Simulation summary

Compound	Case	Method	Remark	C_Q(⁷¹Ga) [MHz]	Electric field gradient asymmetry parameter
amorphous InGaZnO4	Ga atom (with a share of the trapped electrons; neighbours O at 1.87, 1.93, 1.97 and 2.28 Å; nearest metal Ga at 2.51 Å; 1.59 Å from the defect) at an O vacancy (charge 0; the missing O was bonded to 1 In and 2 Ga; nearest metals Ga at 1.6 Å, Ga at 1.8 Å, In at 2.3 Å, Zn at 2.9 Å and Zn at 3.0 Å)	HSE06 on r2SCAN geometries	such values missed their lab check; a learned potential made the glass	-25.0	0.58